Simulation summary

rhombohedral In2GaAl2N5 in R3m, ε_biax = -2.4% in the (0001) plane; PBE+D3(BJ); calculated smallest direct gap 0.769 eV
rhombohedral Mo3Sb2 in R-3m; DFT-PBEsol; volume 19 Å3/atom
trigonal Au2PbSnO4 in P-3m1, under an applied pressure of 10 GPa; PW91; mean density of states in a window of roughly ±0.2 eV centred on EF 0.333 states/eV per atom
Ba2SrTi3O9 in Cmmm, +0.8% uniaxial strain along [100]; DFT-r2SCAN; total energy per atom referenced to zero strain 0.662 meV/atom; σ_uniaxial (tensile > 0) 2.361 GPa